Computed values

cubic Sc2O3 (Ia-3), Zr on Sc's site next to a vacancy of O, charge +1, on the Sc site with 6 O at 2.08 to 2.16 Å / r2SCAN (remark: such values missed their lab check) / initial-state ΔE_B(O 1s), defective minus perfect crystal, for a single atom 2.2 Å from the defect centre (lower signed value of 2 site types there): 0.53 eV / initial-state O 1s core-level binding energy shift relative to the pristine crystal for an atom 2.2 Å from the defect center (higher value of 2 inequivalent site types at that distance): 0.59 eV / initial-state chemical shift of the oxygen 1s binding energy for one atom 2.4 Å from the centre of the defect, referenced to the perfect lattice: 0.59 eV / initial-state chemical shift of the oxygen 1s binding energy for one atom 2.6 Å from the centre of the defect, referenced to the perfect lattice: 0.56 eV / initial-state ΔE_B(O 1s), defective minus perfect crystal, for a single atom 3.0 Å from the defect centre (lower signed value of 2 site types there): 0.29 eV / initial-state O 1s core-level binding energy shift relative to the pristine crystal for an atom 3.0 Å from the defect center (higher value of 2 inequivalent site types at that distance): 0.60 eV
surface reaction SiH₂I₂* → SiH₂I* + I* on nickel-terminated δ-Ni₂Si(100) (axes b < a < c) precovered with 13.4 silicon atoms/nm², 1.05 nm² cell / harmonic transition-state theory on RPBE//rev-vdW-DF2 (remark: the surface itself rearranges; the saddle is mainly another motion than the bond's breaking; the reactant is unbound in this method, so this means little) / decadic logarithm of the forward rate coefficient in s⁻¹ at 200 °C: 8.7 / decadic logarithm of the forward rate coefficient in s⁻¹ at 300 °C: 9.3 / decadic logarithm of the forward rate coefficient in s⁻¹ at 400 °C: 9.8
amorphous SiO₂ with 4.1 OH groups/nm², Hf atom (in C12H28HfO4; bonded to 4 O, and to O of the surface) of reacted Hf(OiPr)4 (split into C9H21HfO3 (on O) and C3H7O (on Si)), coverage 0.34 per nm² / r²SCAN ΔSCF on r²SCAN+rVV10 geometries (remark: its lab check passed, but had no case like this; one small patch, and a learned potential made the glass; the surface is metastable, as it has a lower form; its calibration, in a metal, may not carry over; other products may be lower; less sure for a transition metal in a compound) / Hf 4f7/2 core ionization energy (relative to the vacuum level of the surface with no adsorbate, calibrated using one experimental peak): 21.29 eV
bare (111)-oriented iridium surface, ordered monolayer of the phosphonic acid C2H7O3P (R-PO(OH)2 → RPO3H* + ½ H2, R = ethyl), 4.49 molecules per nm², 2 per cell / rev-vdW-DF2 (remark: not checked against measurements) / work function Φ of the uncoated substrate: 5.79 eV
OH/H-terminated Si(100)-(2×1) (one of each per dimer, all OH on the same side of the dimer row), N atom (in a molecule with no bond to the surface; bonded to 2 C and Hf; one of 3 alike) of intact adsorbed HfCp(NMe2)3, coverage 0.85 per nm² / r²SCAN on r²SCAN+rVV10 geometries (remark: the surface is metastable, as it has a lower form) / ground-state Bader charge of N: -1.29 e / Bader charge of N with the core hole (hole charge included): -1.20 e / core-hole-induced increase in the adsorbate's Bader electron count (overestimates CT): 0.08 / spread of the N 1s initial-state shifts across like atoms (highest minus lowest): 0.28 eV
P GB diffusion in fcc Rh (along the Σ3(112)[11̄0] STGB) / r2SCAN (remark: this method missed its lab check) / ΔE_sub of P relative to the most stable P state there: 0.66 eV / energy of the P–vacancy complex on Rh sites above the most stable P configuration there: 1.63 eV / energy of the P interstitial/interstitialcy relative to the lowest-energy P configuration there: 0.00 eV
Ge(100)-(2×1) with one OH and one H per dimer, all OH on the same side of the dimer row, reaction O-H* + SiH(NMe2)3 → O-SiH(NMe2)2* + HNMe2 (first ligand exchange), 1.28 nm² cell / transition-state theory on rev-vdW-DF2//r²SCAN+rVV10 (remark: r2SCAN+rVV10 missed its lab check on barriers) / base-10 logarithm of the rate constant (s⁻¹) at 100 °C, with the adsorbed state as the initial state: 4.0 / base-10 logarithm of the rate constant (s⁻¹) at 200 °C, with the adsorbed state as the initial state: 5.7 / base-10 logarithm of the rate constant (s⁻¹) at 300 °C, with the adsorbed state as the initial state: 6.9 / base-10 logarithm of the rate constant (s⁻¹) at 400 °C, with the adsorbed state as the initial state: 7.7
orthorhombic HfO₂ (Pca2₁), titanium substituting for hafnium paired with a hydrogen interstitial (Ti_Hf–Hᵢ), charge 0, spin 1/2, about C1 symmetry, nucleus: Ti with 7 O at 2.08 to 2.34 Å and 1 H at 2.30 Å, part of the defect and with the most spin / PBEsol on HSE06 geometries (remark: the electron may be partly the host's own) / site spin magnetisation (Voronoi-cell integration): 0.849 electrons